{"formula": "F on N's site with added H near the interface of Al2O3 on GaN(0001)", "case": "d = 4.7 Å into GaN, interface 1: Ga-polar GaN(0001)/Al₂O₃", "xc": "r²SCAN", "remark": "one site in one model; not checked against measurements", "binding energy (positive if bound) relative to interstitial H 5.1 Å into the GaN (Fermi level at mid-gap of GaN) [eV]": 0.43, "binding energy (positive if bound) relative to interstitial H 5.1 Å into the GaN (Fermi level at the CBM of GaN) [eV]": 1.84}
{"formula": "interfacial N dangling bond backed by three Ga, with H added, in HfO₂/GaN(0001)", "case": "d = 1.3 Å into GaN, interface 2: N-polar GaN(0001̄)/HfO₂", "xc": "HSE", "remark": "one site in one model; the defect moves or rebonds away from this site; a lower structure may be missing; not checked against measurements", "binding energy (positive if bound) relative to interstitial H 5.1 Å into the GaN (Fermi level at the VBM of GaN) [eV]": -0.41}